crystal & space group & theory & lightness (L*) & color coordinate a* & CIELAB b* & C*ab \\
\hline
tetragonal Pd6Ga2Al & P42/mnm & r²SCAN & 79 & 2 & 5 & 5 \\
tetragonal Y4HfAs5 & I4/m & r²SCAN & 68 & -2 & 0.00 & 2 \\
Pd2AsSe3 & C2/m & r²SCAN & 84 & 0.00 & 2 & 2 \\
tetragonal Fe5Ni4 & I4/mmm & r²SCAN & 83 & 0.00 & 3 & 3 \\
cubic MgHfRh2 & Fm-3m & r²SCAN & 69 & 20 & -4 & 21 \\
hexagonal Ti4InAlN2 & P-6m2 & r²SCAN & 77 & -3 & 1 & 3 \\
tetragonal Zn2GaSn & I-42d & r²SCAN & 88 & -1 & 1 & 2 \\
tetragonal LaIrCN & P4/nmm & r²SCAN & 64 & -1 & -10 & 10 \\
Pd3BiTe & P2/m & r²SCAN & 78 & 0.00 & 4 & 4 \\
orthorhombic Ce2Ni2Sn & Immm & r²SCAN & 78 & 1 & 1 & 1 \\
La3YSb2 & Immm & r2SCAN+rVV10 & 68 & 0.00 & 0.00 & 0.00 \\
cubic VRuIrZn & F-43m & r²SCAN & 85 & 1 & -2 & 2 \\
Sc2WRuC3 & Cm & r²SCAN & 75 & 1 & 8 & 8 \\
orthorhombic Ba2Pd4Si3 & Cmce & r²SCAN & 76 & 0.00 & 6 & 6 \\
tetragonal Ta2Nb5Mo & I4/mmm & r²SCAN & 79 & 1 & -1 & 1 \\
orthorhombic LiHg2I & Cmcm & r2SCAN+rVV10 & 75 & 2 & 0.00 & 2 \\
orthorhombic Y3Ag2Ga9 & Immm & r²SCAN & 82 & -2 & 0.00 & 2 \\
hexagonal Nb2CuGa3 & P63/mmc & r²SCAN & 78 & -2 & 5 & 5 \\
SrPdAgGa2 & I-4m2 & r²SCAN & 85 & -4 & 7 & 8 \\
orthorhombic BaNi2Al & Pmmn & r²SCAN & 78 & -2 & 1 & 2 \\
tetragonal LaYAu4 & P4/mmm & r²SCAN & 73 & 8 & -2 & 8 \\
orthorhombic VCrB4 & Immm & r²SCAN & 77 & -1 & 2 & 3 \\
hexagonal MgPd2Al3 & P6/mmm & r²SCAN & 86 & 3 & 7 & 8 \\
hexagonal TmNiAl & P-62m & r²SCAN & 78 & -4 & -1 & 4 \\